DFT results

| compound | system | functional | remark | core-level Cl 2p3/2 binding energy (from the vacuum level of the adsorbate-free surface, calibrated to one measured line) [eV] |
|---|---|---|---|---|
| amorphous SiO2 surface at a coverage of 4.1 Si-CH3 groups per nm² | Cl atom (bonded to Ta; Cl-Ta 2.25 Å) of intact adsorbed TaCl5, adsorbed at a surface density of 0.69 × 10¹⁴ per cm² | HSE06 ΔSCF on r2SCAN+rVV10 geometries | its lab check passed, but had no case like this; one small patch, and a learned potential made the glass | 204.94 |